Simulation summary

[DFT-r2SCAN] Ga1 In5 P6 (C2), neutral P vacancy (V_P) (site 1 of 3), 36-site supercell: average outward breathing displacement of the defect's nearest neighbours = -0.296 angstrom, maximum displacement of a host atom from its unrelaxed position = 0.432 angstrom
[DFT-r2SCAN] Na1 O6 Ru1 Sr2 (P21/c), neutral Ru vacancy (V_Ru), 40-site supercell: average outward breathing displacement of the defect's nearest neighbours = 0.095 angstrom, maximum displacement of a host atom from its unrelaxed position = 0.560 angstrom
[DFT-r2SCAN] Pd3Ag (Cmmm), neutral Ag vacancy, 32-atom cell: average outward breathing displacement of the defect's nearest neighbours = -0.053 angstrom, maximum displacement of a host atom from its unrelaxed position = 0.091 angstrom
[DFT-r2SCAN] Ni1 Si3 Sr2 (Pmm2), neutral Si-on-Ni antisite (Si_Ni), 24-site supercell: average outward breathing displacement of the defect's nearest neighbours = 0.107 angstrom, maximum displacement of a host atom from its unrelaxed position = 0.147 angstrom
[DFT-PBEsol] A-type plutonium sesquioxide, neutral O vacancy (V_O) (4-fold site), 30-site supercell: average outward breathing displacement of the defect's nearest neighbours = 0.084 angstrom, maximum displacement of a host atom from its unrelaxed position = 0.184 angstrom
[DFT-r2SCAN] WCrMn4 (F-43m), neutral Cr-on-W antisite, 24-atom cell: average outward breathing displacement of the defect's nearest neighbours = -0.032 angstrom, maximum displacement of a host atom from its unrelaxed position = 0.039 angstrom
[DFT-r2SCAN] LaAlGe (lanthanum aluminum germanide) (P63/mmc), neutral Al-on-Ge antisite (Al_Ge), 48-site supercell: average outward breathing displacement of the defect's nearest neighbours = 0.006 angstrom, maximum displacement of a host atom from its unrelaxed position = 0.059 angstrom
[DFT-r2SCAN] ordered RbMg0.5Cd0.5F3 (Fm-3m), neutral F vacancy (V_F), 30-site supercell: average outward breathing displacement of the defect's nearest neighbours = -0.026 angstrom, maximum displacement of a host atom from its unrelaxed position = 0.251 angstrom
[DFT-r2SCAN] Cu2 Ga1 Ni5 (I4/mmm), neutral Ni vacancy (V_Ni) (next to 4 Ga and 8 Ni), 32-site supercell: average outward breathing displacement of the defect's nearest neighbours = -0.028 angstrom, maximum displacement of a host atom from its unrelaxed position = 0.045 angstrom
[DFT-r2SCAN] In1 Mg2 Rh4 Ti1 (P4/mmm), neutral Ti vacancy (V_Ti), 32-site supercell: average outward breathing displacement of the defect's nearest neighbours = 0.040 angstrom, maximum displacement of a host atom from its unrelaxed position = 0.088 angstrom
[DFT-r2SCAN] ordered Cs0.75K0.25Cl (Cmmm), neutral Cs vacancy (V_Cs) (site 1 of 2), 32-site supercell: average outward breathing displacement of the defect's nearest neighbours = 0.244 angstrom, maximum displacement of a host atom from its unrelaxed position = 0.253 angstrom
[DFT-r2SCAN] Ga2 La2 Ni1 Pd3 (P3m1), neutral Ni-on-Ga antisite (Ni_Ga) (next to 3 Ni and 3 Pd), 32-site supercell: average outward breathing displacement of the defect's nearest neighbours = -0.029 angstrom, maximum displacement of a host atom from its unrelaxed position = 0.081 angstrom